Simulation summary

Within r2SCAN+rVV10, cation-deficient wurtzite AlN with 4.17% of cation sites vacant to compensate Ge on 12.5% of cation sites (stress-free, Al40Ge6N48 SQS supercell, one configuration) is found to have a density of 3.618 g/cm³, an effective polar phonon frequency (perpendicular to c) of 647 cm-1 and an effective polar phonon frequency (along c) of 587 cm-1.
La-doped monoclinic Hf0.5Zr0.5O2 (P21/c) with La on 12.5% of cation sites and charge-compensating vacancies on 3.12% of O sites (in-plane lattice fixed to the polar phase's (001) plane at 0% biaxial strain, most stable orientation of this phase, one Hf14Zr14La4O62 special quasirandom structure) was studied in r2SCAN+rVV10, where its density equals 7.727 g/cm³ and its effective polar phonon frequency equals 323 cm-1.
wurtzite Al0.83Sc0.17N doped with 8.33% Y on the cation sites (stress-free, Al36Sc8Y4N48 SQS supercell, one configuration) was studied in r2SCAN+rVV10, where its density equals 3.556 g/cm³, its effective polar phonon frequency (perpendicular to c) equals 608 cm-1 and its effective polar phonon frequency (along c) equals 506 cm-1.
Within r2SCAN+rVV10, wurtzite GaN doped with 16.7% In on the cation sites ((0001) film, -3% biaxial strain, one Ga40In8N48 SQS) is found to have a density of 6.639 g/cm³, an effective polar phonon frequency (perpendicular to c) of 572 cm-1 and an effective polar phonon frequency (along c) of 547 cm-1.
Within DFT-PBEsol, a random distribution of tungsten vacancies in W2N (No. 141) (6.2 defects per 100 lattice sites, i.e. 9% of the W sublattice) is found to have a density of 16.6 g/cm³ and a volume change from the perfect crystal with as many sites (uncertain by 0.5 points or more) of -2.3 %.
solid Ti(C10H11)Cl3 (C10H11 has SMILES c1cc2c([cH-]1)C1CCC2C1) (molecular crystal, space group Pca21, 4 formula units per primitive cell) was studied in rev-vdW-DF2, where its density equals 1.700 g/cm³, its shortest lattice constant equals 8.999 Å, its middle lattice constant equals 10.098 Å and its longest lattice constant equals 12.270 Å.
Randomly distributed N interstitials in RhAl (No. 221) (defect-to-lattice-site ratio 11.8:100) was studied in DFT-PBEsol (remark: a cell changed shape, which a film might not allow; not fully relaxed), where its density equals 7.79 g/cm³ and its volume change from the perfect crystal with as many sites (uncertain by 0.5 points or more) equals 8.3 %.
wurtzite AlN doped with 25% Sc on the cation sites ((0001) film, -3% biaxial strain, one Al36Sc12N48 SQS) was studied in r2SCAN+rVV10, where its density equals 3.477 g/cm³, its effective polar phonon frequency (perpendicular to c) equals 657 cm-1 and its effective polar phonon frequency (along c) equals 578 cm-1.
ZrO2:Ti (12.5 cat%) in the monoclinic P21/c phase (stress-free, Zr28Ti4O64 SQS supercell, one configuration) was studied in r2SCAN+rVV10, where its density equals 5.698 g/cm³ and its effective polar phonon frequency equals 335 cm-1.
Within rev-vdW-DF2, solid Mo(C11H11)(allyl)(CO)2 (C11H11 has SMILES Cc1ccc(C)[c-]2cccc12) (4 formula units per primitive cell of the P21/c molecular crystal) is found to have a density of 1.625 g/cm³ and a lattice constant along the unique axis of 13.634 Å.
solid C4H14N2Si2 (SMILES CN(C)N1[SiH2]CC[SiH2]1) (molecular crystal, space group P21/c, 4 formula units per primitive cell) was studied in rev-vdW-DF2, where its density equals 1.180 g/cm³, its lattice constant along the unique axis equals 8.507 Å and its lowest optical phonon wavenumber at Γ equals 38 cm-1.
Within r2SCAN+rVV10, wz-AlN:La (16.7 at.% of cations) with La in unbroken [0001] columns (Al40La8N48 supercell, zero stress) is found to have a density of 4.194 g/cm³, an effective polar phonon frequency (perpendicular to c) of 512 cm-1 and an effective polar phonon frequency (along c) of 495 cm-1.
Randomly distributed substitutional Si on Ta sites in Ta2N (No. 164) (6.1 defects per 100 lattice sites, i.e. 9% of the Ta sublattice) was studied in DFT-PBEsol (remark: many defects may have changed form on relaxing; a cell changed shape, which a film might not allow), where its density equals 14.7 g/cm³ and its volume change from the perfect crystal with as many sites (uncertain by 0.5 points or more) equals -0.6 %.
Within r2SCAN+rVV10, tetragonal (P42/nmc) HfO2 with Zr on 25% of the cation sites, with the dopants filling adjacent cation planes in turn, normal to the polar phase's b axis (stress-free, Hf24Zr8O64 cell) is found to have a density of 9.461 g/cm³ and an effective polar phonon frequency of 161 cm-1.
polar orthorhombic (Pca21) ZrO2 with N on 3.12% of the anion sites and compensating vacancies on 1.56% of the O sites ((001) film at 0% biaxial strain, Zr32O61N2 cell) was studied in r2SCAN+rVV10, where its density equals 5.984 g/cm³ and its effective polar phonon frequency equals 308 cm-1.
Gd-doped monoclinic Hf0.5Zr0.5O2 (P21/c) with Gd on 6.25% of cation sites and charge-compensating vacancies on 1.56% of O sites (in-plane lattice fixed to the polar phase's (001) plane at 0% biaxial strain, most stable orientation of this phase, one Hf15Zr15Gd2O63 special quasirandom structure) was studied in r2SCAN+rVV10, where its density equals 7.974 g/cm³ and its effective polar phonon frequency equals 345 cm-1.
Within DFT-PBEsol, randomly distributed substitutional Si on Ni sites in NiSi (No. 62) (3.1 defects per 100 lattice sites, i.e. 6% of the Ni sublattice) (remark: a cell changed shape, which a film might not allow) is found to have a density of 5.86 g/cm³ and a volume change from the perfect crystal with as many sites (uncertain by 0.5 points or more) of 1.6 %.
Within r2SCAN+rVV10, monoclinic HfO2 (P21/c) alloyed with La and Ta at 6.25% and 6.25% of the metal sites, respectively (in-plane lattice fixed to the polar phase's (001) plane at 0% biaxial strain, most stable orientation of this phase, one Hf28La2Ta2O64 special quasirandom structure) is found to have a density of 9.985 g/cm³ and an effective polar phonon frequency of 331 cm-1.
glassy Zr61Ni39 (without spin polarization) was studied in RPBE on rescaled r2SCAN cells (remark: not checked against measurements; a learned potential made the glass), where its density equals 6.95 g/cm³.
Within rev-vdW-DF2, solid C8H24GeN4O4 (SMILES CN(C)[O][Ge]([O]N(C)C)([O]N(C)C)[O]N(C)C) (2 formula units per primitive cell of the P-1 molecular crystal) is found to have a density of 1.418 g/cm³.
Randomly distributed B interstitials in Mo (No. 229) (defect-to-lattice-site ratio 3.0:100) was studied in DFT-PBEsol, where its density equals 10.3 g/cm³ and its volume change from the perfect crystal with as many sites (uncertain by 0.5 points or more) equals 1.9 %.
Within DFT-PBEsol, randomly placed Si atoms on Hf sites in HfN (Fm-3m) (5.8 per 100 lattice sites, or 12% of the Hf sites) is found to have a density of 13.1 g/cm³ and a volume change from the perfect crystal with as many sites (uncertain by 0.5 points or more) of -1.7 %.
Within r2SCAN+rVV10, t-ZrO2:Pr (P42/nmc) with 6.25% Pr on the cation sublattice and 1.56% charge-compensating V_O on the O sublattice (stress-free, Zr30Pr2O63 SQS supercell, one configuration) is found to have a density of 6.123 g/cm³ and an effective polar phonon frequency of 204 cm-1.
Ba-doped monoclinic HfO2 (P21/c) with Ba on 3.12% of cation sites and charge-compensating vacancies on 1.56% of O sites (in-plane lattice fixed to the polar phase's (001) plane at -1% biaxial strain, most stable orientation of this phase, one Hf31BaO63 special quasirandom structure) was studied in r2SCAN+rVV10, where its density equals 10.235 g/cm³ and its effective polar phonon frequency equals 348 cm-1.